{"compound": "ordered Sc0.25Al0.5Ga0.25N", "space_group": "#65", "method": "revTPSS", "CBM effective mass [m_e]": 0.51}
{"compound": "C10H10Cl2ZnN6O2", "space_group": "#2", "system": "on the lattice of C10H10Cl2HgN6O2", "method": "LDA", "remark": "doubtful", "CBM effective mass [m_e]": 6.24}
{"compound": "Sr3GeO", "space_group": "#62", "method": "PBEsol", "CBM effective mass [m_e]": 0.12}
{"compound": "Sc2CaO4", "space_group": "#62", "system": "+4.5% uniaxial strain along [010], other dimensions held", "method": "PBEsol", "CBM effective mass [m_e]": 1.00}
{"compound": "C6H2Cl2O4", "space_group": "#14", "system": "-2% biaxial strain in the (001) plane", "method": "r²SCAN", "CBM effective mass [m_e]": 2.93}
{"compound": "NbIn3O7", "space_group": "#20", "method": "r²SCAN", "CBM effective mass [m_e]": 0.29}
{"compound": "HgPb5S6", "space_group": "#12", "system": "+0.8% biaxial strain in the (001) plane", "method": "PBEsol", "CBM effective mass [m_e]": 0.20}
{"compound": "Cu2BaO2", "space_group": "#141", "system": "+2% uniaxial strain along [100]", "method": "optB88-vdW", "CBM effective mass [m_e]": 0.32}
{"compound": "Li3SbSSe3", "space_group": "#160", "method": "LDA", "CBM effective mass [m_e]": 0.51}
{"compound": "chalcopyrite MgGeAs2", "system": "at 2 GPa", "method": "WC", "CBM effective mass [m_e]": 0.07}
{"compound": "wurtzite ZnTe", "system": "-1% uniaxial strain along [11-20]", "method": "PBEsol", "CBM effective mass [m_e]": 0.09, "measured": "unstrained ZnTe (F-43m): electron mass 0.124 m_e"}
{"compound": "SnCl3F3Si", "space_group": "#12", "method": "r2SCAN+rVV10", "CBM effective mass [m_e]": 0.90}